compound & system & theory & remark & Bader atomic charge q(Mo) in the electronic ground state [e] \\
\hline
amorphous SiO2 with 2.1 OSiMe3 and 2.1 OH per nm² & Mo atom (in F5Mo; bonded to 5 F, and to C of the surface) of reacted MoF6 (split into CH3F5Mo (with CH3 from the slab, with no bond to the surface) and F (on Si)), areal coverage of 0.69 per square nanometer & r²SCAN on r²SCAN+rVV10 geometries & one small patch, and a learned potential made the glass; the surface is metastable, as it has a lower form; other products may be lower & 2.87 \\